According to DD-PBE0 on HSE06 geometries, the Ta-Si pair (Ta_Hf–Si_Hf) in monoclinic hafnium dioxide (P2₁/c, monoclinic) (charge 0, spin 1/2, about C1 symmetry, nucleus: Ta with 7 O at 1.97 to 2.24 Å, part of the defect, 4.0 Å from the atom with the most spin) has an atomic spin population (Voronoi partitioning) of 0.014 electrons. At the DD-PBE0 on HSE06 geometries level, the Cl-B pair (Cl_C–B_C) in 4H-carborundum (4H polytype, charge +1, spin 1/2, on the hexagonal site of C and the quasi-cubic site of C, about Cs symmetry, nucleus: Si with 4 C at 1.88 to 1.91 Å and 1 Si at 2.62 Å, 2.62 Å from the atom with the most spin, mean of 2 alike) shows an atomic spin population (Voronoi partitioning) of 0.053 electrons. At the PBEsol on HSE06 geometries level, the O-Te pair (Oᵢ–Te_Si) in Si (elemental silicon) (charge +1, spin 1/2, about Cs symmetry, nucleus: Si with 4 Si at 2.35 to 2.36 Å, 3.63 Å from the atom with the most spin, mean of 2 alike) (remark: probably depends on the cell's size) shows an atomic spin population (Voronoi partitioning) of 0.011 electrons. At the HSE06 level, the vacancy-Y pair (V_O–Y_La) in A-lanthanum(III) oxide (charge +1, spin 1/2, on the O site with 6 La at a mean 2.73 Å, about Cs symmetry, nucleus: La with 6 O at 2.30 to 2.72 Å, with the most spin, mean of 2 alike) shows an atomic spin population (Voronoi partitioning) of 0.126 electrons, a spin-up minus spin-down s occupation in the atom's PAW sphere of 0.003 electrons, an atomic p spin population ρ_p (PAW sphere) of 0.009 electrons, a d-orbital spin population in the atom's PAW sphere of 0.015 electrons and an atomic f spin population ρ_f (PAW sphere) of 0.005 electrons. At the r²SCAN on HSE06 geometries level, the Y-Hf pair (Y_Zr–Hf_Zr) in monoclinic zirconium oxide (charge +1, spin 1, about C1 symmetry, nucleus: Hf with 7 O at 2.04 to 2.26 Å, part of the defect, 3.83 Å from the atom with the most spin) shows an atomic spin population (Voronoi partitioning) of -0.001 electrons. At the PBEsol on HSE06 geometries level, Y on Hf's site next to interstitial H in HfZrO4 (Pc) (polar orthorhombic phase, Hf and Zr in alternate (001) planes, charge -1, spin 1/2, about C1 symmetry, nucleus: Zr with 7 O at 2.10 to 2.30 Å and 1 H at 2.57 Å, with the most spin) (remark: this charge is never the stable one) shows an atomic spin population (Voronoi partitioning) of 0.269 electrons. At the PBEsol on HSE06 geometries level, Ni on the Sn site (Ni_Sn) in rutile tin(IV) oxide (charge -2, spin 1, about D2h symmetry, nucleus: Sn with 6 O at 2.01 to 2.09 Å, 3.68 Å from the atom with the most spin, mean of 4 alike) (remark: not a gapped ground state in this method) shows an atomic spin population (Voronoi partitioning) of 0.001 electrons. According to r²SCAN on HSE06 geometries, Ga on the P site (Ga_P) in GaP (gallium monophosphide) (charge -1, spin 1/2, about Cs symmetry, nucleus: Ga with 4 Ga at 2.35 to 2.52 Å, part of the defect and with the most spin) has an atomic spin population (Voronoi partitioning) of 0.251 electrons. At the HSE06 level, Os on the Si site (Os_Si) in β-trisilicon tetranitride (charge -1, spin 1/2, about Cs symmetry, nucleus: Si with 4 N at 1.68 to 1.76 Å, 2.97 Å from the atom with the most spin, mean of 2 alike) shows an atomic spin population (Voronoi partitioning) of 0.009 electrons, a spin-up minus spin-down s occupation in the atom's PAW sphere of 0.003 electrons, an atomic p spin population ρ_p (PAW sphere) of 0.002 electrons and a d-orbital spin population in the atom's PAW sphere of 0.001 electrons. According to PBEsol on HSE06 geometries, the vacancy-N pair (V_In–N_P) in InP (indium monophosphide) (charge -2, spin 1/2, about Cs symmetry, nucleus: In with 4 P at 2.55 to 2.58 Å, 2.56 Å from the atom with the most spin, mean of 2 alike) has an atomic spin population (Voronoi partitioning) of 0.007 electrons. At the PBEsol on HSE06 geometries level, the Ge-F pair (Ge_Al–F_O) in α-aluminium oxide (R3̄c, rhombohedral) (charge +1, spin 1/2, about C1 symmetry, nucleus: F with 3 Al at 1.82 to 2.12 Å, part of the defect, 2.3 Å from the atom with the most spin) (remark: this charge is never the stable one) shows an atomic spin population (Voronoi partitioning) of 0.090 electrons. At the r²SCAN on HSE06 geometries level, Nb on the Mg site (Nb_Mg) in MgO (magnesium monoxide) (charge +1, spin 1, about D4h symmetry, nucleus: Nb with 6 O at 2.11 to 2.18 Å, part of the defect and with the most spin) shows an atomic spin population (Voronoi partitioning) of 1.489 electrons. At the HSE06 level, Ca on Y's site next to Zr on Y's site in cubic Y2O3 (Ia-3) (charge -1, spin 1/2, on the Y site with 6 O at a mean 2.28 Å and the Y site with 6 O at a mean 2.28 Å, about C1 symmetry, nucleus: Y with 6 O at 2.27 to 2.33 Å, 3.82 Å from the atom with the most spin) shows an atomic spin population (Voronoi partitioning) of 0.101 electrons, a spin-up minus spin-down s occupation in the atom's PAW sphere of 0.005 electrons, an atomic p spin population ρ_p (PAW sphere) of 0.010 electrons, a d-orbital spin population in the atom's PAW sphere of 0.054 electrons and an atomic f spin population ρ_f (PAW sphere) of 0.002 electrons. At the PBEsol on HSE06 geometries level, the Te-Ga pair (Te_As–Ga_As) in GaAs (gallium monoarsenide) (charge 0, spin 1/2, about Cs symmetry, nucleus: Ga with 3 As at 2.45 to 2.47 Å and 1 Ga at 2.56 Å, 2.56 Å from the atom with the most spin) shows an atomic spin population (Voronoi partitioning) of 0.171 electrons. At the DD-PBE0 on HSE06 geometries level, F at an interstitial site (Fᵢ) in InGaZnO₄ (indium gallium zinc oxide) (P2/m, monoclinic) (Ga and Zn ordered in rows, charge +2, spin 3/2, about Cs symmetry, nucleus: In with 6 O at 2.14 to 2.25 Å, 7.38 Å from the atom with the most spin, mean of 2 alike) shows an atomic spin population (Voronoi partitioning) of -0.001 electrons. At the DD-PBE0 on HSE06 geometries level, the vacancy-Sn pair (V_Si–Sn_Ge) in zincblende Si₀.₅Ge₀.₅ (an ordered alloy, charge -1, spin 1/2, about Cs symmetry, nucleus: Ge with 3 Si at 2.40 to 2.46 Å and 1 Sn at 2.94 Å, 3.75 Å from the atom with the most spin) (remark: sensitive to the k-mesh) shows an atomic spin population (Voronoi partitioning) of -0.015 electrons. According to r²SCAN on HSE06 geometries, Sc on a lattice site (Sc_C) in diamond (carbon) (charge 0, spin 1/2, about Cs symmetry, nucleus: C with 4 C at 1.52 to 1.55 Å, 2.25 Å from the atom with the most spin, mean of 2 alike) has an atomic spin population (Voronoi partitioning) of 0.022 electrons.